Computed values

## low-density amorphous InGaZnO$_4$ (4.75 g/cm³), O atom (bonded to 1 In, 2 Ga and 1 Zn; to 1 In and 2 Ga without the defect; 2.83 Å from the defect) at interstitial H (charge -1; as H on metal; nearest metals Ga at 1.6 Å, In at 2.9 Å, Zn at 2.9 Å, In at 3.1 Å and Zn at 3.1 Å)
r²SCAN results
remark: not checked against measurements; a learned potential made the glass; the structure isn't a minimum in HSE06; usually not the lowest form at this charge; includes a lasting rearrangement of the glass; without the cell's charged background, about 0.2 eV higher per unit of positive charge; with the core hole its sign may differ
initial-state O 1s core-level shift (CLS) from the mean O binding energy in the defect-free film: 0.15 eV
initial-state contribution to the O 1s binding energy shift, referenced to the same atom with no defect present: 0.09 eV